Calculated properties

formula  space group  system  theory  average outward displacement of the defect's nearest neighbors [Å]  displacement d$_{max}$ of the most displaced host atom [Å]
BiCs$_{3}$SbBr$_{9}$  P3m1  neutral vacant bromine site (Va$_{Br}$) (next to 1 Sb), 28-atom simulation cell  PBE  -0.288  0.513
MgCdZn4O6  P3m1  neutral Zn vacancy (site 3 of 4), 36-atom cell  r2SCAN  0.325  0.353
ordered W$_{0.25}$Mo$_{0.75}$S$_{2}$  Pmm2  neutral antisite tungsten on the molybdenum sublattice (W$_{Mo}$) (site 3 of 3), 24-atom simulation cell  PBE+D3(BJ)  0.002  0.005
Ga8Te3Se3S2  Pm  neutral S vacancy (site 1 of 2), 32-atom cell  PBE+D3(BJ)  0.359  0.773
AgReO4  I41/a  neutral Ag vacancy, 48-atom cell  r2SCAN  0.067  0.130
Ta$_{4}$ZrC$_{5}$  R$\bar{3}$m  neutral vacant carbon site (Va$_{C}$) (site 2 of 3), 40-atom simulation cell  r2SCAN  0.056  0.074
ordered WSe$_{1.5}$Te$_{0.5}$  P$\bar{3}$m1  neutral antisite tellurium on the tungsten sublattice (Te$_{W}$) (next to 6 Se), 36-atom simulation cell  rev-vdW-DF2  0.198  0.212
In2Si2O7  C2/m  neutral Si-on-In antisite, 33-atom cell  PBE  -0.367  0.724
LuAl3O6  R3  neutral Lu vacancy, 40-atom cell  r2SCAN  0.100  0.213
C49 HfSi2  Cmcm  neutral Si vacancy (next to 6 Hf and 2 Si), 30-atom cell  r2SCAN  -0.053  0.307
TaWMoP3  P3m1  neutral Ta-on-W antisite, 24-atom cell  PBEsol  0.021  0.022
ordered Sn$_{0.6}$Si$_{0.4}$  Cm  neutral vacant tin site (Va$_{Sn}$) (site 1 of 6), 30-atom simulation cell  r2SCAN  -0.693  2.720
IrAl  R$\bar{3}$m  neutral antisite aluminum on the iridium sublattice (Al$_{Ir}$), 32-atom simulation cell  r2SCAN  0.014  0.072
ordered Hf$_{0.25}$Ti$_{0.25}$Zr$_{0.5}$O$_{2}$  C222  neutral vacant oxygen site (Va$_{O}$) (next to 1 Hf and 2 Zr), 36-atom simulation cell  PBEsol  -0.013  0.093
ordered W$_{0.5}$Mo$_{0.5}$SSe  P$\bar{6}$m2  neutral vacant sulfur site (Va$_{S}$), 24-atom simulation cell  PBE+D3(BJ)  -0.040  0.045
Al$_{3}$PAs$_{2}$  I$\bar{4}$m2  neutral antisite aluminum on the arsenic sublattice (Al$_{As}$), 30-atom simulation cell  r2SCAN  0.102  0.143